Calculated properties

| crystal | symmetry | system | method | remark | result |
|---|---|---|---|---|---|
| tetragonal Mg4Ag5Bi(110) | No. 123 | 4.8 Å thick film | PET-OMat-S (machine-learned potential) | - | surface energy 0.6 J/m2 |
| trigonal Ba3SrNb2O9 | No. 164 | Sc(Ba) center (12-fold site), site fraction 1/9 | r2SCAN+D3(BJ)-ATM | doubtful: the cell's symmetry or starting geometry may have kept it from a lower structure | substitution energy 2.5 eV |
| tetragonal Co3Ni | No. 139 | - | EAM (force field) | - | lowest optical phonon at the zone centre (negative if imaginary) 200.3 cm⁻¹ |
| tetragonal ScAuAg(110) | No. 107 | 7.4 Å thick film | TM | doubtful: it includes the strain energy of another functional's geometry | surface energy 1.4 J/m2 |